Relaxed structures from a DFT study of the reaction Ni(CH2CHCH2)(Cp)* → Ni(CH2CHCH)(Cp)* + H* on Ni-terminated δ-Ni2Si(100) (axes b < a < c) precovered with 2.9 N(CH3)2 per nm²

They can include metastable forms and reference structures, such as a clean host or a free molecule. Learned potentials proposed many of the starting structures, and made any amorphous part.

A slab (C6H18N3Ni48Si24), relaxed in rev-vdW-DF2 with the first 32 atoms held:
99
Lattice="10.2355 0 0 -0.551 10.2207 0 0 0 22.5" pbc="T T F"
Ni 0.311 1.679 6
Ni 7.85 4.234 6
Ni 5.154 6.789 6
Ni 2.457 9.344 6
Ni 4.737 0.949 6.646
Ni 2.041 3.504 6.646
Ni 9.58 6.059 6.646
Ni 6.883 8.614 6.646
Si 9.008 0.055 6.872
Si 6.311 2.61 6.872
Si 3.615 5.165 6.872
Si 0.918 7.72 6.872
Si 2.542 1.332 7.232
Si -0.155 3.887 7.232
Si 7.384 6.443 7.232
Si 4.687 8.998 7.232
Ni 8.507 2.226 7.459
Ni 5.81 4.782 7.459
Ni 3.114 7.337 7.459
Ni 0.417 9.892 7.459
Ni 6.777 0.401 8.104
Ni 4.081 2.956 8.104
Ni 1.384 5.511 8.104
Ni 8.923 8.067 8.104
Ni 0.762 2.154 8.508
Ni 8.3 4.709 8.508
Ni 5.604 7.264 8.508
Ni 2.907 9.819 8.508
Ni 9.268 0.329 9.154
Ni 6.571 2.884 9.154
Ni 3.874 5.439 9.154
Ni 1.178 7.994 9.154
Si 4.996 1.209 9.338
Si 2.293 3.784 9.338
Si 9.831 6.33 9.324
Si 7.134 8.876 9.391
Si 8.733 2.481 9.786
Si 6.036 5.043 9.755
Si 3.358 7.575 9.792
Si 0.655 10.136 9.769
Ni 2.773 1.583 9.901
Ni 0.087 4.15 9.918
Ni 7.618 6.688 9.98
Ni 4.926 9.243 9.964
Ni 4.473 3.364 10.495
Ni 9.321 8.507 10.529
Ni 7.198 0.814 10.583
Ni 1.847 5.993 10.569
Ni 0.347 1.735 11.024
Ni 5.208 6.883 11.046
Ni 2.539 9.389 10.997
Ni 7.88 4.309 11.054
Ni 4.736 0.908 11.592
Ni 2.006 3.488 11.569
Ni 9.546 6.064 11.555
Ni 6.848 8.571 11.677
Si 8.982 0.026 12.115
Si 6.251 2.573 12.081
Ni 5.732 4.768 12.084
Si 2.554 1.343 12.224
Ni 8.498 2.238 12.199
Si 0.885 7.651 12.158
Ni 0.445 9.895 12.151
Si -0.184 3.905 12.255
Si 3.51 5.099 12.256
Ni 3.084 7.306 12.316
Si 4.723 9.057 12.392
Si 7.405 6.369 12.494
Ni 8.996 8.145 12.85
Ni 4.063 2.94 12.857
Ni 1.315 5.471 12.91
Ni 6.862 0.502 13.074
N 3.908 8.331 13.879
H 2.349 9.769 14.064
N 7.58 6.155 14.249
H 5.421 6.889 14.241
H 6.478 4.387 14.474
H 8.43 8.102 14.547
C 2.967 9.117 14.691
C 4.721 7.517 14.794
N 6.95 0.795 14.869
H 5.083 1.773 14.975
H 8.183 4.242 14.987
C 7.306 4.926 14.963
H 9.506 6.688 15.036
C 8.458 7.046 14.97
H 8.909 0.052 15.114
H 2.298 8.426 15.232
H 4.056 6.875 15.396
H 3.518 9.729 15.424
H 5.296 8.178 15.472
C 5.953 1.539 15.61
C 8.13 0.576 15.681
H 8.554 1.538 16.038
H 6.369 2.486 16.01
H 7.013 5.149 16.007
H 8.09 7.218 16.002
H 5.598 0.957 16.487
H 7.328 10.202 16.585
